Simulation summary

Copper-site silicon in L10 AuCu (1 of 16 replaced) was studied in PBEsol, where its substitution energy equals 0.23 eV.
Within PBEsol, silver-site zinc in Sc3AgIn2 (P-3m1, No. 164) (1 of 6 replaced) is found to have a substitution energy of -0.06 eV.
Sulfur-site bismuth (site 4 of 4) in Hf2SnS4Se2 (P3m1, No. 156) (1 of 16 replaced) was studied in SevenNet-l3i5 (machine-learned potential) (remark: doubtful: it includes the strain energy of another functional's geometry), where its substitution energy equals 3.28 eV.
Within N12, Bi substituting for Ge in RbGeFBr2 (P21/m) (1 in 6) (remark: doubtful: it includes the strain energy of another functional's geometry) is found to have a substitution energy of 1.43 eV.
Within HSE06, niobium-site tungsten in L12 NbRu3 (1 of 8 replaced) (remark: doubtful: it includes the strain energy of another functional's geometry) is found to have a substitution energy of 0.61 eV.
Lithium-site magnesium in LiB6C (Amm2, No. 38) (1 of 8 replaced) was studied in MACE-MPA-0+D3(BJ) (machine-learned potential), where its substitution energy equals 0.45 eV.
Within r2SCAN+rVV10, zirconium-site manganese in Hf3Zr3IrSb2 (P31m, No. 157) (1 of 9 replaced) (remark: doubtful: it includes the strain energy of another functional's geometry) is found to have a substitution energy of 1.67 eV.
Phosphorus-site indium (site 2 of 5) in beryllium diphosphide (C2/c, No. 15) (1 of 32 replaced) was studied in mBEEF (remark: doubtful: it includes the strain energy of another functional's geometry), where its substitution energy equals 2.54 eV.
S substituting for Te in Cu2HgSiSe2Te2 (C2) (1 in 8) was studied in vdW-DF2 (remark: doubtful: it includes the strain energy of another functional's geometry), where its substitution energy equals -0.65 eV.
Antimony-site tellurium in Y4As3Sb (Cmmm, No. 65) (1 of 4 replaced) was studied in r²SCAN, where its substitution energy equals -1.06 eV.
Sn substituting for Zn in wurtzite ZnTe (P63mc) (1 in 18) was studied in r²SCAN, where its substitution energy equals 1.89 eV.
Within r2SCAN+rVV10, P substituting for Se (next to 1 Ga and 3 Ni) in Ni5GaSe8 (I-4m2) (1 in 16) (remark: doubtful: it includes the strain energy of another functional's geometry) is found to have a substitution energy of 0.33 eV.
Within PBEsol, gallium-site lithium in Hf5Ga (Cmmm, No. 65) (1 of 6 replaced) is found to have a substitution energy of 1.99 eV.
Selenium-site iodine (site 1 of 2) in Mo2SeTe3 (P1, No. 1) (1 of 4 replaced) was studied in rVV10, where its substitution energy equals 1.00 eV.
Strontium-site lanthanum in SrIrZn2 (R3m, No. 160) (1 of 8 replaced) was studied in r²SCAN, where its substitution energy equals -0.63 eV.
Strontium-site europium in Sr2Pt4AlSi3 (C222, No. 21) (1 of 6 replaced) was studied in r²SCAN, where its substitution energy equals -0.47 eV.
Within PBEsol, C substituting for N in H4MnAs3NS6 (R3) (1 in 4) is found to have a substitution energy of 1.90 eV.
Antimony-site tin in In4GaP3Sb2 (F222, No. 22) (1 of 6 replaced) was studied in PBEsol, where its substitution energy equals 0.62 eV.
Within r²SCAN, tungsten-site tin in WRh3 (P6_3/mmc, No. 194) (1 of 6 replaced) is found to have a substitution energy of 0.01 eV.
Within MACE-MPA-0 (machine-learned potential), gallium-site lead (next to 3 N) in Ga4N3As (Cm, No. 8) (1 of 16 replaced) is found to have a substitution energy of 2.25 eV.
Platinum-site palladium (site 3 of 3) in RhPt5 (P4/mmm, No. 123) (1 of 45 replaced) was studied in HSE06, where its substitution energy equals 0.06 eV.
N substituting for C (site 2 of 5) in TiSi3TaC5 (P3m1) (1 in 20) was studied in LDA (remark: doubtful: it includes the strain energy of another functional's geometry), where its substitution energy equals -2.11 eV.
Gallium-site silicon in ScAuGa (P-6m2, No. 187) (1 of 12 replaced) was studied in GAM (remark: doubtful: it includes the strain energy of another functional's geometry), where its substitution energy equals 0.06 eV.
Mg substituting for In in CuIn2Bi2 (C2/c) (1 in 12) was studied in HSE06, where its substitution energy equals -0.30 eV.
Within PBEsol, Ba substituting for Sr in KSr2Nb3O9 (P-3m1) (1 in 4) is found to have a substitution energy of -0.11 eV.
Oxygen-site nitrogen (site 4 of 4) in BaRuO4 (P2_1/c, No. 14) (1 of 16 replaced) was studied in r2SCAN+rVV10, where its substitution energy equals 2.95 eV.
Within SevenNet-l3i5 (machine-learned potential), cadmium-site gold in CdGe2O5 (P-1, No. 2) (1 of 4 replaced) is found to have a substitution energy of 3.45 eV.
Within PBEsol, gold-site silver (site 2 of 3) in La2Au4Ga3Al (C222, No. 21) (1 of 12 replaced) is found to have a substitution energy of 0.56 eV.
Oxygen-site sulfur in Ca6Ge2O (P2_1/c, No. 14) (1 of 4 replaced) was studied in mBEEF (remark: doubtful: it includes the strain energy of another functional's geometry), where its substitution energy equals 2.27 eV.
Germanium-site aluminum (4-fold site) in Ca2Ir4CuGe3 (C222, No. 21) (1 of 9 replaced) was studied in r²SCAN, where its substitution energy equals -0.36 eV.
Zinc-site aluminum in ZnTiSiO5 (Cc, No. 9) (1 of 4 replaced) was studied in WC (remark: doubtful: it includes the strain energy of another functional's geometry), where its substitution energy equals -1.83 eV.
Boron-site silicon in AlB3N4 (P-43m, No. 215) (1 of 12 replaced) was studied in MACE-MPA-0 (machine-learned potential), where its substitution energy equals 1.11 eV.